DFT results

DFT (PBEsol) predicts that cerium iron silicide (CeFeSi₂) in Cmcm has a volume per atom of 16.5 Å³ per atom.

MS-PBEl predicts that Ag₂Al₂S₃Te in C2 (+0.8% uniaxial strain along [001]) has a volume per atom of 23.7 Å³ per atom.